Computed values

Br2 N1 Na4 P1 (P3m1, trigonal) / GGA-PBE / average DOS within approximately ±0.2 eV of the Fermi level: 0.191 states/eV per atom
Heusler TiFe2Sn (Fm-3m), -1.5% biaxial strain in the (001) plane, other dimensions held / PW91 (remark: doubtful) / average DOS within approximately ±0.2 eV of the Fermi level: 0.108 states/eV per atom
VNiSi (F-43m) / GGA-PBE / average DOS within approximately ±0.2 eV of the Fermi level: 1.318 states/eV per atom / average Fermi velocity: 1.449 10⁵ m/s / spin polarization P close to the Fermi level: 78.19 % / maximum local spin moment: 0.717 Bohr magnetons
Ga2 La1 Mn1 (P4/mmm, tetragonal) / r2SCAN meta-GGA / average DOS within approximately ±0.2 eV of the Fermi level: 0.454 states/eV per atom / average Fermi velocity: 4.466 10⁵ m/s / spin polarization P close to the Fermi level: -20.13 % / maximum local spin moment: 3.726 Bohr magnetons
Fe3 Ni5 (Pmm2, orthorhombic), +0.5% biaxial strain in the (001) plane / DFT-LDA / average DOS within approximately ±0.2 eV of the Fermi level: 1.047 states/eV per atom / spin polarization P close to the Fermi level: -64.34 % / maximum local spin moment: 2.594 Bohr magnetons
Fe1 Ge1 Ir2 Ni4 (P4/mmm, tetragonal), -0.5% biaxial strain in the (100) plane / GGA-PBE / average DOS within approximately ±0.2 eV of the Fermi level: 0.812 states/eV per atom / spin polarization P close to the Fermi level: -17.20 % / maximum local spin moment: 2.863 Bohr magnetons / strain energy: 0.819 meV/atom / half-trace of the in-plane stress tensor (compression negative): -2.056 GPa
C3 N1 V4 (Pm3̄m, cubic) / DFT-LDA / average DOS within approximately ±0.2 eV of the Fermi level: 0.583 states/eV per atom
Ge2 Mo1 Ti1 (P6̄m2, hexagonal) / DFT-LDA / average DOS within approximately ±0.2 eV of the Fermi level: 0.554 states/eV per atom / average Fermi velocity: 3.758 10⁵ m/s
Ru2PtNi (P2/m) / GGA-PBE / average DOS within approximately ±0.2 eV of the Fermi level: 1.550 states/eV per atom / average Fermi velocity: 3.003 10⁵ m/s
delta-tantalum mononitride / GGA-PBE / average DOS within approximately ±0.2 eV of the Fermi level: 0.382 states/eV per atom / average Fermi velocity: 10.02 10⁵ m/s / Hill-averaged shear modulus GH: 106.2 GPa / aggregate Young's modulus Y (VRH): 287.8 GPa / elastic constant C11: 704.3 GPa / elastic constant C12: 143.9 GPa; vs expt.: TaN (hcp): Young's modulus 575.6 GPa
Si3 Sn2 (Imm2, orthorhombic), +0.5% biaxial strain in the (100) plane / GGA-PBEsol / average DOS within approximately ±0.2 eV of the Fermi level: 0.060 states/eV per atom / strain energy: 0.575 meV/atom / half-trace of the in-plane stress tensor (compression negative): 0.694 GPa
Nb1 Pt2 S2 Te4 (P3m1, trigonal) / r2SCAN meta-GGA / average DOS within approximately ±0.2 eV of the Fermi level: 0.547 states/eV per atom
BaSrNb2O6 (P4/mmm) / r2SCAN meta-GGA / average DOS within approximately ±0.2 eV of the Fermi level: 0.259 states/eV per atom
Ca1 Mn1 Pb2 (I4̄m2, tetragonal), +2% biaxial strain in the (001) plane, other dimensions held / GGA-PBE / average DOS within approximately ±0.2 eV of the Fermi level: 0.750 states/eV per atom / maximum local spin moment: 3.743 Bohr magnetons / strain energy: 5.738 meV/atom / half-trace of the in-plane stress tensor (compression negative): 1.719 GPa
Mo1 Si4 Ti2 W1 (Pmm2, orthorhombic), -1.5% biaxial strain in the (001) plane / r2SCAN meta-GGA / average DOS within approximately ±0.2 eV of the Fermi level: 0.394 states/eV per atom
Al2 Ga1 Pt2 (P3m1, trigonal) / GGA-PBEsol / average DOS within approximately ±0.2 eV of the Fermi level: 0.175 states/eV per atom